First-principles data

When Be on Ge's site in diamond-cubic Ge [Fd-3m] (in the growth that favours it most, with chemical potentials relative to the elements of 0 eV for Be and 0 eV for Ge) is calculated with r2SCAN with HSE06 band edges (remark: an unsure finite-size correction; not checked against measurements), the formation energy with Fermi level at valence band top (charge -2) is 1.32 eV and the formation energy with Fermi level in mid gap is 0.56 eV. We ran r2SCAN meta-GGA on Al in fcc Cu (at the Σ7 (321)[-111] STGB) (1.05 solute atoms per nm²) (remark: this method missed its lab check) and found that its segregation energy from its most stable site in bulk Cu (negative if bound) (most stable site) is -0.13 eV. When the conversion of adsorbed CH2CH and adsorbed oxygen into adsorbed CH2C and adsorbed OH on Rh(111) is calculated with harmonic transition-state theory on optB88-vdW//rev-vdW-DF2 (remark: the same calculation in rev-vdW-DF2 missed its lab check on barriers), the log10 of the forward rate constant in s⁻¹ (200 °C, per site at unit coverages) is 2.1, the log10 of the forward rate constant in s⁻¹ (300 °C, per site at unit coverages) is 4.1, the log10 of the forward rate constant in s⁻¹ (400 °C, per site at unit coverages) is 5.5 and the log10 of the backward rate constant in s⁻¹ (300 °C, per site at unit coverages) is 2.4. We ran HSE06 on r2SCAN geometries on an O atom (bonded to 4 In; 3.84 Å from the defect) at an O vacancy (charge 0; the missing O was bonded to 4 In; nearest metals In at 2.1 Å, In at 2.2 Å, In at 2.6 Å, In at 2.7 Å and Zn at 3.3 Å) in In-Zn-O in the amorphous phase (In:Zn at. ratio 5:1) (remark: such values missed their lab check; a learned potential made the glass; the structure isn't a minimum in HSE06) and found that its quadrupole coupling C_Q of ¹⁷O is -2.84 MHz. When the gas-phase reaction ZrEt(NMe2)3 → ZrEt(NMe2)2 + NMe2 is calculated with PBE0-D3(BJ) (remark: not checked against measurements), the bond dissociation enthalpy at 298 K is 361.4 kJ/mol and the reaction entropy at 298 K and 1 bar is 191 J/(mol K). When the ligand redistribution ReF6(g) + Al(CH3)3(g) → Re(CH3)F5(g) + Al(CH3)2F(g) is calculated with transition-state theory with Eckart tunneling on PBE0-D3(BJ)//ωB97X-D3(BJ) (remark: not checked against measurements; strong spin-orbit coupling is left out), the log10 of the rate constant in cm³ molecule⁻¹ s⁻¹ (100 °C, high-pressure limit) is -18.1, the log10 of the rate constant in cm³ molecule⁻¹ s⁻¹ (200 °C, high-pressure limit) is -17.4, the log10 of the rate constant in cm³ molecule⁻¹ s⁻¹ (300 °C, high-pressure limit) is -16.9 and the log10 of the rate constant in cm³ molecule⁻¹ s⁻¹ (400 °C, high-pressure limit) is -16.6. When Si on Hf's site next to interstitial H in monoclinic HfO2 [P21/c] (charge 0, spin 1/2, about C1 symmetry, nucleus: O with 3 Hf at 2.06 to 2.16 Å, 2.85 Å from the atom with the most spin) is calculated with HSE06 hybrid DFT (remark: this charge is never the stable one), the net p spin on the atom (in its PAW sphere) is 0.014 electrons. When a free-standing (0001) film of 5 cation layers cut from layered hexagonal (P63/mmc) GaN (indexed on a 3.3 × 3.3 × 4.7 Å cell, bare) is calculated with LDA on r2SCAN+rVV10 geometries (remark: not checked against measurements), the surface energy (mean of both faces) is 0.53 J/m2, the energy relative to the bulk wurtzite (P63mc) phase is 612.4 meV per cation, the energy of the crystal that it was cut from relative to the bulk wurtzite (P63mc) phase is 486.9 meV per cation and the magnitude of the difference between its faces' vacuum levels is 0.02 eV. We ran PW6B95-D3(BJ) on a saddle from the learned potential OrbMol-v2 on the reaction NbCl5(g) + Si2H6(g) → Nb(SiH3)Cl4(g) + SiH3Cl(g) (remark: not checked against measurements; DFT didn't confirm this saddle) and found that its transition-state electronic energy relative to the separated reactants (singlet path) is 98.5 kJ/mol. We ran RPBE at r2SCAN's lattice on a zirconium dopant on a silicon site neighboring a carbon dopant on a silicon site (Zr_{Si}–C_{Si}) in alpha-quartz SiO2 (charge 0, C1 symmetry, local vibrational mode: the 3rd highest of 5, in a phonon gap) (remark: its lab check passed, but had no case like this; the structure may be metastable in r2SCAN) and found that its harmonic wavenumber is 933 cm-1. We ran DFT-LDA on monoclinic (P21/c) ZrO2 with Al on 6.25% of the cation sites and V on 6.25% of the cation sites (stress-free, one quasi-random Zr28Al2V2O64 cell) and found that its mean static permittivity (at fixed strain) is 22.4, its lowest principal static permittivity (at fixed strain) is 16.8, its middle principal static permittivity (at fixed strain) is 24.7 and its highest principal static permittivity (at fixed strain) is 25.6. We ran RPBE ΔSCF on r2SCAN+rVV10 geometries on a surface Mo atom (bonded to O, H and 10 Mo, and to F of the adsorbate; 1.2 Å below the adsorbate-free surface's top heavy atom) beside reacted HF (split into F (on Mo) and H (on Mo)) on (110) surface of molybdenum with a 2×1 superstructure of oxygen in threefold hollows at half-monolayer coverage (coverage 0.89 per nm²) (remark: its lab check passed, but had no case like this; other products may be lower) and found that its core-level Mo 3d5/2 binding energy (from the Fermi level, calibrated to one measured line) is 228.07 eV and its core-level Mo 3d5/2 binding-energy shift (relative to the substrate's own line) is 0.17 eV. We ran transition-state theory on r2SCAN+rVV10 on the reaction Si-H + H2O → Si-OH + H2 of one molecule with one Si-H bond in amorphous silicon nitride with 20 at.% incorporated H (SiN:H, simulated as Si44N62H26) (at one 1.48 Å bond picked for a low product, with the attacked Si bonded to 1 H and 3 N, and the leaving H to 1 Si) (remark: not checked against measurements; the glass is a bond-switching model; no tunnelling or back reaction) and found that its log10 of the prefactor in s⁻¹ (including the zero-point term, 900 °C) is 12.0. When a single gas-phase pair of neutral Se and Ir atoms (lowest electronic state found, relative to the separate atoms) is calculated with scalar-relativistic PBE0 (remark: not checked against measurements), the interaction energy (0.8 Å apart) is 539.1 eV, the interaction energy (0.9 Å apart) is 331.3 eV and the interaction energy (1 Å apart) is 205.9 eV. We ran r2SCAN meta-GGA on Ca-substituted wurtzite ZnO (33.3% cation-site substitution) (stress-free, one quasi-random Zn32Ca16O48 cell) (remark: not checked against measurements) and found that its longitudinal sound speed along c at open circuit is 5.85 km/s. We ran optB88-vdW//r2SCAN+rVV10 on the reaction Hf(NMe2)4 → C8H23HfN4* + H* (by C-H scission; Hf(NMe2)4 = tetrakis(dimethylamido)hafnium) at a full inhibitor layer of ethanethiol (bound by EtSH → C2H5S* + ½ H2; 6.3 per nm²) on bare Ru(0001) (1.57 nm² cell) (remark: not checked against measurements) and found that its transition-state energy (relative to the separated reactants) is 2.03 eV, its activation barrier (from the adsorbed state) is 2.81 eV and its shift of the transition-state energy by the inhibitor (inhibited less uninhibited surface, each at its best site) is 4.76 eV. We ran a collision-limit estimate on CCSD(T)//PBE0-D3(BJ) on the gas-phase reaction AlH2(NCO) → AlH2 + NCO (remark: not checked against measurements) and found that its log10 of an upper bound on the high-pressure rate constant in s⁻¹ (200 °C) is -39.2, its log10 of an upper bound on the high-pressure rate constant in s⁻¹ (300 °C) is -29.2 and its log10 of an upper bound on the high-pressure rate constant in s⁻¹ (400 °C) is -22.1. When the gas-phase ion-pair dissociation e⁻ + ZrF4(CO) → ZrF3(CO)⁺ + F⁻ + e⁻ is calculated with B2GP-PLYP-D3(BJ)//ωB97X-D3(BJ) (remark: not checked against measurements), the thermochemical threshold energy at 0 K is 10.25 eV. We ran LC-ωPBE-D3(BJ)/SMD//B3LYP-D4 on the aqueous-phase reaction between HCl and SiH(SiH3)3 forming H2 and SiCl(SiH3)3 (undissociated molecules at 1 mol/L in pure water, no explicit solvent) (remark: checked against only a few measurements) and found that its Gibbs energy of reaction at 25 °C is -53.4 kJ/mol. We ran B3LYP-D4/C-PCM with no outer waters on [InCl2(H2O)4]+ in aqueous media (octahedral, singlet) and found that its bond length from In to Cl is 2.432 Å, its shortest bond length from In to water is 2.268 Å and its longest bond length from In to water is 2.277 Å. When a C atom (in C5H7O; bonded to 3 H and C; one of 2 alike) of reacted acetylacetone (enol) (split into C5H7O (on Ta) and OH (on Ta)) on clean, distorted cubic TaN(100) surface (coverage 0.65 per nm²) is calculated with r2SCAN ΔSCF on r2SCAN+rVV10 geometries (remark: not checked against measurements; the thin slab distorts; the surface is metastable, as it has a lower form; the slab is probably too thin, so it may be 0.4 eV off; other products may be lower), the core-level C 1s binding-energy shift (relative to C bonded to 3 H and C in gaseous Hacac, 1.49 Å from its heavy neighbour, after adding the adsorbate-free surface's work function) is -3.14 eV, the initial-state part of the C 1s shift (relative to C bonded to 3 H and C in gaseous Hacac, 1.49 Å from its heavy neighbour, after adding the adsorbate-free surface's work function) is -0.50 eV and the final-state (screening) part of the C 1s shift (relative to C bonded to 3 H and C in gaseous Hacac, 1.49 Å from its heavy neighbour, after adding the adsorbate-free surface's work function) is -2.64 eV. When HF adsorbed at the bare TiN(111) surface terminated by Ti atoms (coverage 1.08 per nm², intact) is calculated with r2SCAN+rVV10 (remark: the slab's magnetism is unchecked; the slab's magnetism is probably much exaggerated; at best metastable, as a reacted form is lower in r2SCAN+rVV10), the deformation energy of the surface is 0.03 eV, the deformation energy of the adsorbate is 0.18 eV, the interaction energy of the deformed adsorbate and surface is -0.77 eV, the nonlocal dispersion term of the adsorption energy is -0.09 eV, the zero-point energy change on adsorption is -0.02 eV and the highest harmonic wavenumber of the adsorbate is 2416 cm-1. We ran HSE06 hybrid DFT on interstitial H in amorphous In-Ga-Zn oxide (In:Ga:Zn = 1:3:6) (mean over sites) (remark: a learned potential made the glass; probably too shallow; leaves out levels buried in the valence band, so may be too shallow) and found that its filled Kohn-Sham level of H relative to the conduction band minimum (charge -1) is -2.16 eV. We ran r2SCAN-D4//ωB97X-D3(BJ) on the gas-phase dissociative ionization e⁻ + TiCl4(SMe2) → TiCl3(SMe2) + Cl⁺ + 2 e⁻ (remark: not checked against measurements) and found that its thermochemical threshold energy at 0 K is 16.63 eV. When surface decomposition of CH3CH2CH2* to CH3CHCH2* + H* on the Si termination of tetragonal-phase WSi2(112) is calculated with rev-vdW-DF2 (remark: the barrier may be too low, as DFT didn't follow the whole path), the C-H distance in the transition state (breaking bond) is 2.02 Å, the magnitude of the transition state's imaginary frequency (rigid slab) is 375 cm-1, the net Bader charge on the adsorbate in the transition state is -0.70 e and the zero-point correction to the forward barrier is -0.19 eV. When a nitrogen dopant on an oxygen site neighboring a carbon dopant on an oxygen site (N_{O}–C_{O}) in α-Al2O3 [R-3c] (charge +1, spin 1, about C1 symmetry, nucleus: Al with 5 O at 1.86 to 1.99 Å and 1 C at 2.02 Å, 2.02 Å from the atom with the most spin) is calculated with r2SCAN on HSE06 geometries (remark: the ground state is unsure; the sign means little, as η is near 1), the quadrupole coupling eQVzz/h of ²⁷Al is -4.54 MHz. We ran DFT (PBEsol) on Lu-substituted wurtzite AlN (33.3% cation-site substitution) ((0001) film at +1% biaxial strain, one quasi-random Al32Lu16N48 cell) (remark: not checked against measurements) and found that its lattice constant a is 3.350 Å and its lattice constant c is 5.038 Å. We ran TASK on r2SCAN geometries on InGaZnO4 (space group R3m) with 6.25% Sc substitution on the In sublattice (7.7×10²⁰ cm⁻³) (crystal with Ga and Zn in separate layers, periodic array of neutral dopants, at the undoped r2SCAN lattice, no spin-orbit coupling) (remark: not checked against measurements) and found that its mean energy of the Sc d level in the conduction band (above the valence band edge) is 5.55 eV, its bottom of the Sc d level in the conduction band (above the valence band edge) is 5.35 eV, its top of the Sc d level in the conduction band (above the valence band edge) is 5.69 eV, its filling of the Sc d level in the conduction band is 0.0 % and its share on Sc of the Sc d level in the conduction band is 70 %. When O-vacancy defect near the interface of an amorphous HfO2 film on amorphous InGaZnO4 (2.0 Å into the amorphous InGaZnO4 from interface 2, total charge 0, reaction: the O vacancy + H2 → 2 H on its cations) is calculated with HSE06 hybrid DFT (remark: one path at one site in one model; not checked against measurements), the forward barrier is 0.89 eV, the reverse barrier is 1.14 eV and the reaction energy (final less initial state) is -0.25 eV. We ran r2SCAN-D4//ωB97X-D3(BJ) on gaseous CF3CHFCF3 (name: 1,1,1,2,3,3,3-heptafluoropropane) and found that its adiabatic ionization energy is 11.82 eV. We ran r2SCAN meta-GGA on an O atom (bonded to 2 In and 2 Zn; 3.84 Å from the defect) at an O vacancy holding one H (charge -1; as H on metal; the missing O was bonded to 2 In and 1 Zn; nearest metals In at 1.7 Å, In at 2.1 Å, Zn at 2.1 Å, In at 3.4 Å and In at 3.5 Å) in amorphous In-Ga-Zn oxide (In:Ga:Zn = 4:2:3) (remark: not checked against measurements; a learned potential made the glass; metals trap two of the electrons, and in HSE06 such forms are almost never as stable as charge +1; without the cell's charged background, about 0.2 eV higher per unit of positive charge; with the core hole its sign may differ) and found that its initial-state O 1s binding-energy shift (relative to its element's mean in the defect-free film) is -0.19 eV and its initial-state O 1s binding-energy shift (relative to the same atom without the defect) is -0.35 eV. When a single Cu adatom on one layer of pseudomorphic Ag on W(110) is calculated with transition-state theory on RPBE with r2SCAN+rVV10's prefactor (remark: not checked against measurements; the clean slab's structure differs between functionals; the added element's arrangement is assumed; the prefactor is assumed, and may be tenfold off), the rate per path of exchange with a surface atom (25 °C) is 5200 s⁻¹, the rate per path of exchange with a surface atom (100 °C) is 280000 s⁻¹, the rate per path of exchange with a surface atom (250 °C) is 2.7e+07 s⁻¹ and the rate per path of exchange with a surface atom (400 °C) is 3.3e+08 s⁻¹.